{"compound": "6-atom Mo nucleus on a Cu(100) substrate", "system": "prior to any reaction with the substrate", "method": "RPBE", "remark": "the same calculation in r2SCAN+rVV10 missed its lab check", "energy of the heaped or upright form less the flat-lying form [eV]": 0.95}
{"compound": "a 4-atom Al cluster on bare monoclinic HfO2(-111)", "system": "unreacted with the surface", "method": "HSE06+D3(BJ)//r²SCAN+rVV10", "remark": "the same calculation in r2SCAN+rVV10 missed its lab check", "energy of the heaped or upright form less the flat-lying form [eV]": 0.26}